1. CHC adsorbed on Mo(321): rev-vdW-DF2 (remark: this method missed its lab check) formation energy (reference species: CH4(g), H2(g)) 1.12 eV
2. Al(CH3CH(CH2)CH3)3I* on Al-terminated Al3Ta(110): r2SCAN+rVV10//rev-vdW-DF2 (remark: the same calculation in rev-vdW-DF2 missed its lab check) formation energy taking Al(s), CH4(g), HI(g) and H2(g) as the reference states 5.78 eV
3. N2 interstitial in amorphous InGaZnO4, relative to N2 gas with EF at the conduction band minimum, for a void-adjacent site whose q = 0 configuration is molecular N2 with neither N metal-bound: DD-PBE0 (remark: a learned potential made the glass; not checked against measurements; without dispersion; one site in one model) formation energy of the defect in the 0 charge state 0.89 eV
4. Al(MeCp)(CH3) adsorbed on Al/Sc-terminated Al3Sc(111): optB88-vdW//rev-vdW-DF2 (remark: the same calculation in rev-vdW-DF2 missed its lab check) E_form (ref. Al(s), CH4(g), H2(g)) 5.58 eV
5. Co(CH3)Cl adsorbate on Co(0001): optB88-vdW//rev-vdW-DF2 (remark: the same calculation in rev-vdW-DF2 missed its lab check) formation energy taking Co(s), CH4(g), HCl(g) and H2(g) as the reference states -0.21 eV
6. CCHCHCHCCHC adsorbate on Rh(211): RPBE//rev-vdW-DF2 (remark: the same calculation in rev-vdW-DF2 missed its lab check) formation energy (reference species: CH4(g), H2(g)) 9.05 eV
7. cyclo[CCCCHCHCH]/Al3Ti(110) adsorption system (Al-terminated surface): optB88-vdW//rev-vdW-DF2 (remark: the same calculation in rev-vdW-DF2 missed its lab check) formation energy (reference species: CH4(g), H2(g)) 7.47 eV
8. missing O atom near the interface of amorphous SiO2 with amorphous InGaZnO4, atomistic model 2, d = 0.4 Å from interface 1 into a-SiO2, first shell 2 In / 1 Si, EF = EV (a-InGaZnO4), μ ref. O2 molecule: HISS (remark: one site in one model; includes a wider rearrangement of the stack; not checked against measurements) formation energy, charge state +2 -0.14 eV, formation energy, charge state +1 2.12 eV, formation energy, charge state 0 4.08 eV
9. interstitial oxygen in amorphous indium zinc oxide (In:Zn = 1:1), at a site where it rests at charge 0 as a peroxide ion, with O bonded to Zn at 1.94 Å, In at 2.22 Å, Zn at 2.38 Å, and O bonded to Zn at 1.95 Å, In at 2.28 Å, Zn at 2.47 Å, Fermi level at the conduction band minimum, against ½O2: DFT (r2SCAN) (remark: a learned potential made the glass; not checked against measurements, and a related check on crystals missed; a single hole may be bound too weakly; one site in one model) formation energy of the defect in the -1 charge state 0.50 eV
10. MoCl on Si-terminated tetragonal MoSi2(112) with 12.1 preadsorbed O atoms per nm², slab cell with a surface area of 1.24 nm²: RPBE//rev-vdW-DF2 (remark: the same calculation in rev-vdW-DF2 missed its lab check on clean surfaces; the surface itself rearranges; the layer rearranges into a higher form than its reference, and a lower one may exist; an adsorbed atom has sunk below the surface; the layer has a lower arrangement that the search missed; may include a further rebuilding of the surface) E_form (ref. Mo(s), HCl(g), H2(g)) 0.97 eV, ΔE_ads relative to the clean surface (positive = weaker adsorption) 2.36 eV
11. CHCHCHC on the (0001) surface of ruthenium precovered with 3.9 nitrogen atoms per nm², slab cell with a surface area of 1.02 nm²: r2SCAN+rVV10//rev-vdW-DF2 (remark: the same calculation in rev-vdW-DF2 missed its lab check on clean surfaces; the layer rearranges into a higher form than its reference, and a lower one may exist; the search may have missed a lower arrangement of the layer) formation energy (reference species: CH4(g), H2(g)) 4.33 eV, ΔE_ads relative to the clean surface (positive = weaker adsorption) 0.97 eV
12. interstitial O in a non-crystalline In-Ga-Zn mixed oxide (In:Ga:Zn = 2:1:1 by moles of metal), at a site where it rests at charge 0 as a peroxide ion, with O bonded to In at 2.25 Å, In at 2.30 Å, In at 2.63 Å, and O bonded to In at 2.18 Å, In at 2.29 Å, In at 2.30 Å, Fermi level at the conduction band minimum, against ½O2: DD-PBE0 (remark: a learned potential made the glass; not checked against measurements, and a related check on crystals missed; one site in one model; includes a lasting rearrangement of the glass) formation energy of the defect in the 0 charge state 1.06 eV, formation energy of the defect in the -2 charge state -1.73 eV
13. Ni(CH3N(CH3)CHCH(CH3)O) adspecies on the Si-terminated (111) surface of NiSi2: optB88-vdW//rev-vdW-DF2 (remark: the same calculation in rev-vdW-DF2 missed its lab check) formation energy relative to Ni(s), CH4(g), H2O(g), NH3(g) and H2(g) 2.81 eV
14. single Cl-for-O substitution in an amorphous oxide with cation composition In:Ga:Zn = 3:1:1, on O site, pre-defect bond distances to Ga/In/In = 1.83/2.07/2.20 Å, EC − EF = 0, w.r.t. ½Cl2 and ½O2: HSE06 (relaxed in HSE06) (remark: a learned potential made the glass; not checked against measurements; one site in one model) formation energy of the defect in the +1 charge state 1.65 eV
15. N on O's site in amorphous In-Zn oxide (In:Zn = 1:5), at an O site originally bonded to Zn at 2.00 Å, Zn at 2.11 Å, In at 2.15 Å, In at 2.21 Å, Fermi level at the conduction band minimum, against ½N2 and ½O2: DD-PBE0 (remark: a learned potential made the glass; not checked against measurements, and a related check on crystals missed; one site in one model) formation energy of the defect in the +1 charge state 5.31 eV, formation energy of the defect in the -1 charge state 3.93 eV
16. cyclo[CH2CH2CH2CHCHCH] adsorbed on Al-terminated γ-TiAl(110): r2SCAN+rVV10//rev-vdW-DF2 (remark: the same calculation in rev-vdW-DF2 missed its lab check; the slab's lower magnetic state isn't used) formation energy (reference species: CH4(g), H2(g)) 5.80 eV